DFT results

PBEsol gives antiperovskite CuMn3N (Pm-3m) (remark: not the ground state) an E_f of -0.17 eV/atom.
LDA predicts that In4N3Sb (Pmm2) (remark: doubtful: it includes the strain energy of another functional's geometry) has an E_f of 0.03 eV/atom.